Calculated properties

According to HSE06 on r2SCAN geometries, cubic BN (F-43m) with C on 1.56% of the B sites (1.3×10²¹ cm⁻³) (periodic array of neutral dopants, at the undoped r2SCAN lattice, site symmetry 3m, no spin-orbit coupling) (remark: not checked against measurements) has a mean energy of the minority-spin C p level in the conduction band (above the valence band edge) of 6.08 eV, a bottom of the minority-spin C p level in the conduction band (above the valence band edge) of 6.05 eV, a top of the minority-spin C p level in the conduction band (above the valence band edge) of 6.18 eV, a filling of the minority-spin C p level in the conduction band of 0.0 % and a share on C of the minority-spin C p level in the conduction band of 36 %.